Simulation summary

* alpha-aluminum(III) oxide, complex of C substituting for Al and Ca substituting for Al (C_Al–Ca_Al), charge -1, spin 1/2, about C1 symmetry, nucleus: Al with 6 O at 1.80 to 2.10 Å, 3.16 Å from the atom with the most spin: r²SCAN on HSE06 geometries (remark: the isotropic part lacks core polarization) ²⁷Al isotropic hyperfine coupling constant 16.4 MHz, b(²⁷Al) = (A_∥ − A_iso)/2 1.69 MHz